When monoclinic TaNbO5 [P2/m] (+1% (100) biaxial strain) is calculated with PBEsol, the hole mass (harmonic mean over directions) is 1.774 m_e, the energy relative to the unstrained cell is 2.250 meV/atom and the mean in-plane stress, positive in tension is 3.259 GPa.